RbAmCO₅ in P6₃/mmc, Hf at the Am position (Hf_Am), 1 in every 6 substituted
functional: PBEsol+U
remark: doubtful
mean density of states in a window of roughly ±0.4 eV centred on EF: 0.075 states/eV per atom
spin polarization near the Fermi level: 4.62 %

Y₆As₅Bi in C2/m
functional: r²SCAN
mean density of states in a window of roughly ±0.4 eV centred on EF: 0.094 states/eV per atom

NbCo₄Ag in F4̄3m
functional: HSE
remark: doubtful: the run may have ended in a false, metastable or unconverged electronic or spin state
mean density of states in a window of roughly ±0.4 eV centred on EF: 0.565 states/eV per atom
spin polarization near the Fermi level: -46.22 %
maximum site-projected spin moment: 2.006 μ_B

AuInSn in F-43m, Hg substituting for In, 1 in 8
functional: LDA
remark: doubtful
mean density of states in a window of roughly ±0.4 eV centred on EF: 0.349 states/eV per atom

TaNb₃V₂C₃ in P3m1
functional: r2SCAN+SOC
mean density of states in a window of roughly ±0.4 eV centred on EF: 0.451 states/eV per atom

alpha-Cu3V2O8 in P-1, P substituting for O (site 2 of 4), 1 in 16
functional: GGA-PBEsol
mean density of states in a window of roughly ±0.4 eV centred on EF: 0.294 states/eV per atom
spin polarization near the Fermi level: -26.84 %
net spin magnetisation per cell: 2.147 μ_B
maximum site-projected spin moment: 0.486 μ_B

Sc₂IrCrO₈ in Cmmm, neutral missing Sc atom (v_Sc), supercell of 24 atoms
functional: GGA-PBEsol
mean density of states in a window of roughly ±0.4 eV centred on EF: 0.412 states/eV per atom
spin polarization near the Fermi level: -3.42 %
net spin magnetisation per cell: 1.006 μ_B
maximum site-projected spin moment: 0.866 μ_B

RhCu7 in Fm-3m, neutral C interstitial, 32-atom cell
functional: GGA-PBEsol
mean density of states in a window of roughly ±0.4 eV centred on EF: 0.391 states/eV per atom